First-principles data

A 2D sheet of ordered GeTe0.25S0.75 was studied in GGA-PBE, where its electron affinity equals 3.28 eV. Na3Pb2 (space group C2/m, #12) was studied in PET-OMat-S (machine-learned potential), where its shear modulus (Hill average) equals 7.74 GPa, its Young's modulus (Hill average) equals 20.08 GPa, its Poisson's ratio (Hill average) equals 0.298, its longitudinal speed of sound in a polycrystal equals 2.300 km/s, its transverse speed of sound in a polycrystal equals 1.234 km/s and its elastic Debye temperature equals 129.8 K.